{"formula": "an N dangling bond (backed by two Si and one Al) with O in place of the N near the interface of Si3N4 on the polar faces of Al0.25Ga0.75N", "case": "1.1 Å into the amorphous Si3N4 from interface 1, the metal face, (0001), of Al0.25Ga0.75N against Si3N4", "xc": "HISS", "remark": "one site in one model; shallow levels aren't counted", "charge state stable throughout the band gap of Al₀.₂₅Ga₀.₇₅N [e]": 0.00}